{"formula": "monoclinic CoGe", "sg": "C2/m", "case": "(011) top surface, current in that plane and perpendicular to [01-1], single crystal with fully diffuse surfaces", "xc": "r2SCAN + a Boltzmann size-effect model", "remark": "not checked against measurements; its bulk resistivity comes from a calculation that missed its lab check", "resistivity at 295 K for a film thickness of 5 nm [μΩ cm]": 105, "resistivity at 295 K for a film thickness of 10 nm [μΩ cm]": 77.2, "resistivity at 295 K for a film thickness of 20 nm [μΩ cm]": 62.6}
{"formula": "Nb5B6", "sg": "Cmmm, No. 65", "case": "top-surface normal (001), J ∥ [100], single crystal, p = 0, b > a setting", "xc": "r2SCAN + a Boltzmann size-effect model", "remark": "not checked against measurements; its bulk resistivity comes from a calculation that missed its lab check", "resistivity at 295 K for a film thickness of 5 nm [μΩ cm]": 22.4, "resistivity at 295 K for a film thickness of 10 nm [μΩ cm]": 16.8, "resistivity at 295 K for a film thickness of 20 nm [μΩ cm]": 13.7}
{"formula": "CaAu2", "sg": "Imma", "case": "(111) top surface, current along [1-10], single crystal with fully diffuse surfaces", "xc": "r2SCAN + a Boltzmann size-effect model", "remark": "not checked against measurements; its bulk resistivity comes from a calculation that missed its lab check", "resistivity at 295 K for a film thickness of 5 nm [μΩ cm]": 38.1, "resistivity at 295 K for a film thickness of 10 nm [μΩ cm]": 26.9, "resistivity at 295 K for a film thickness of 20 nm [μΩ cm]": 20.8}
{"formula": "WNi4", "sg": "I4/m", "case": "averaged over orientations, single crystal with fully diffuse surfaces", "xc": "r2SCAN + a Boltzmann size-effect model", "remark": "not checked against measurements; its bulk resistivity comes from a calculation that missed its lab check", "resistivity at 295 K for a film thickness of 5 nm [μΩ cm]": 41.4, "resistivity at 295 K for a film thickness of 10 nm [μΩ cm]": 34.4, "resistivity at 295 K for a film thickness of 20 nm [μΩ cm]": 31.0, "resistivity at 295 K for a film thickness of 50 nm [μΩ cm]": 29.0}